With OFR2, we obtain for a neutral tantalum-on-titanium antisite defect (Ta_Ti) in Ti₂TaNbC₄ [Pmmm, No. 47] (32-atom supercell, referenced to the pure elements) (remark: doubtful: it includes the strain energy of another functional's geometry) a defect formation enthalpy ΔH_f of 0.67 eV.